Task: estimate the RPBE result for a neutral H interstitial in AgGa2 (P4/mmm) (24-atom cell).
Answer: density of states N(E) averaged over approximately EF ± 0.4 eV 0.313 states/eV per atom